Simulation summary

tetragonal La<sub>2</sub>SnZn [#123] was studied in DFT-r2SCAN, where its resistivity times mean free path along worst axis equals 25.2 ×10⁻¹⁶ Ω m².
monoclinic B<sub>10</sub>Dy<sub>3</sub>Ni<sub>19</sub> [#12] was studied in DFT-r2SCAN, where its resistivity times mean free path along worst axis equals 26.6 ×10⁻¹⁶ Ω m².
tetragonal Au<sub>4</sub>Hf<sub>3</sub> [#139] was studied in DFT-r2SCAN, where its resistivity times mean free path along worst axis equals 56.8 ×10⁻¹⁶ Ω m².
tetragonal AgBaIn<sub>3</sub> [#107] was studied in DFT-r2SCAN, where its resistivity times mean free path along worst axis equals 22.6 ×10⁻¹⁶ Ω m².
tetragonal Ga<sub>2</sub>Mg<sub>3</sub>Sn [#123] was studied in DFT-r2SCAN, where its resistivity times mean free path along worst axis equals 9.60 ×10⁻¹⁶ Ω m².
monoclinic CrCu<sub>2</sub>Pd<sub>6</sub> [#12] was studied in DFT-r2SCAN, where its resistivity times mean free path along worst axis equals 23.2 ×10⁻¹⁶ Ω m².
Within DFT-r2SCAN, SrLa5N6 [C2/m] is found to have a resistivity times mean free path along worst axis of 28.1 ×10⁻¹⁶ Ω m².
Ag4Au [C2/m] was studied in DFT-r2SCAN, where its resistivity times mean free path along worst axis equals 10.7 ×10⁻¹⁶ Ω m².
orthorhombic Ca<sub>2</sub>LaRu [#62] was studied in DFT-r2SCAN, where its resistivity times mean free path along worst axis equals 51.4 ×10⁻¹⁶ Ω m² and its spin polarisation of current equals 4 %.
Within DFT-r2SCAN, tetragonal Sc<sub>2</sub>SnZn [#123] is found to have a resistivity times mean free path along worst axis of 20.7 ×10⁻¹⁶ Ω m².
Within DFT-r2SCAN, tetragonal B<sub>4</sub>CaIr<sub>4</sub> [#137] is found to have a resistivity times mean free path along worst axis of 21.7 ×10⁻¹⁶ Ω m².
tetragonal GaRh<sub>2</sub> [#139] was studied in DFT-r2SCAN, where its resistivity times mean free path along worst axis equals 10.6 ×10⁻¹⁶ Ω m².
Within DFT-r2SCAN, rhombohedral Ba<sub>6</sub>PdSr<sub>3</sub> [#166] is found to have a resistivity times mean free path along worst axis of 104 ×10⁻¹⁶ Ω m².
hexagonal Al<sub>3</sub>Ge<sub>2</sub>IrY<sub>3</sub> [#189] was studied in DFT-r2SCAN, where its resistivity times mean free path along worst axis equals 41.5 ×10⁻¹⁶ Ω m².
Within DFT-r2SCAN, SrMg2Ga6 [Immm] is found to have a resistivity times mean free path along worst axis of 34.3 ×10⁻¹⁶ Ω m².
CoRh4Zn2Ge [P4/mmm] was studied in DFT-r2SCAN, where its resistivity times mean free path along worst axis equals 27.0 ×10⁻¹⁶ Ω m² and its spin polarisation of current equals 46 %.
Within DFT-r2SCAN, tetragonal Co<sub>4</sub>VZn<sub>3</sub> [#139] is found to have a resistivity times mean free path along worst axis of 40.0 ×10⁻¹⁶ Ω m².
Within DFT-r2SCAN, tetragonal copper manganese arsenide is found to have a resistivity times mean free path along worst axis of 253 ×10⁻¹⁶ Ω m².
Within DFT-r2SCAN, tetragonal Fe<sub>3</sub>PtTi<sub>4</sub> [#123] is found to have a resistivity times mean free path along worst axis of 12.5 ×10⁻¹⁶ Ω m² and a spin polarisation of current of 71 %.
Within DFT-r2SCAN, Cr2Rh3Pt4 [C2/m] is found to have a resistivity times mean free path along worst axis of 13.7 ×10⁻¹⁶ Ω m².
Within r2SCAN+rVV10, orthorhombic AsLa<sub>7</sub>S<sub>5</sub> [#63] is found to have a resistivity times mean free path along worst axis of 48.1 ×10⁻¹⁶ Ω m².
CeSbTe [P4/nmm] was studied in r2SCAN+rVV10, where its resistivity times mean free path along worst axis equals 250 ×10⁻¹⁶ Ω m².
trigonal Ni<sub>7</sub>Ti<sub>5</sub> [#164] was studied in DFT-r2SCAN, where its resistivity times mean free path along worst axis equals 23.8 ×10⁻¹⁶ Ω m².
BaTl3 [Cmcm] was studied in DFT-r2SCAN, where its resistivity times mean free path along worst axis equals 85.2 ×10⁻¹⁶ Ω m².
Sr2Au4InSi3 [P-4m2] was studied in DFT-r2SCAN, where its resistivity times mean free path along worst axis equals 16.6 ×10⁻¹⁶ Ω m².
Within DFT-r2SCAN, tetragonal HfMn<sub>2</sub>Nb [#139] is found to have a resistivity times mean free path along worst axis of 31.5 ×10⁻¹⁶ Ω m².
tetragonal Pd<sub>2</sub>Pt<sub>5</sub>Sc [#139] was studied in DFT-r2SCAN, where its resistivity times mean free path along worst axis equals 19.2 ×10⁻¹⁶ Ω m².
Within DFT-r2SCAN, tetragonal AsNbPd<sub>5</sub> [#123] is found to have a resistivity times mean free path along worst axis of 36.1 ×10⁻¹⁶ Ω m² and a spin polarisation of current of 12 %.
Within DFT-r2SCAN, tetragonal Al<sub>8</sub>Fe<sub>4</sub>Zr [#139] is found to have a resistivity times mean free path along worst axis of 22.8 ×10⁻¹⁶ Ω m² and a spin polarisation of current of 33 %.
monoclinic La<sub>2</sub>RuSn<sub>2</sub> [#12] was studied in DFT-r2SCAN, where its resistivity times mean free path along worst axis equals 57.4 ×10⁻¹⁶ Ω m² and its spin polarisation of current equals 14 %.
Within DFT-r2SCAN, orthorhombic Al<sub>3</sub>La<sub>2</sub>Pd<sub>4</sub> [#64] is found to have a resistivity times mean free path along worst axis of 27.8 ×10⁻¹⁶ Ω m².
Within DFT-r2SCAN, orthorhombic Ga<sub>3</sub>Mn<sub>4</sub>Zn [#47] is found to have a resistivity times mean free path along worst axis of 16.3 ×10⁻¹⁶ Ω m².